DFT results

| Compound | Space group | System | Theory | Result |
|---|---|---|---|---|
| tetragonal NiAgCu₂ | I4/mmm, #139 | point defect v_Cu (q = 0), cell size N_atoms = 32 | r²SCAN | density of electronic states g(E) within roughly 0.4 eV on either side of the Fermi level 0.694 states/eV per atom |
| rhombohedral LiFePb₂O₆ | R3, #146 | point defect v_Li (q = 0), cell size N_atoms = 40 | HSE | density of electronic states g(E) within roughly 0.4 eV on either side of the Fermi level 0.082 states/eV per atom; spin polarisation in the vicinity of the Fermi level -8.33 %; total magnetic moment per cell 5.942 μ_B; maximum atom-resolved spin moment 1.758 μ_B |
| monoclinic Ti₈C₃N₄ | C2/m, #12 | point defect v_N (q = 0) (site 2 of 3), cell size N_atoms = 30 | r²SCAN | density of electronic states g(E) within roughly 0.4 eV on either side of the Fermi level 0.479 states/eV per atom |
| orthorhombic Si₄C₃Ge | Pmn2₁, #31 | - | HSE | density of electronic states g(E) within roughly 0.4 eV on either side of the Fermi level 0.102 states/eV per atom |